HfPtCo4 in F-43m was studied in DFT (PBEsol), where its volume equals 12.5 Å³ per atom.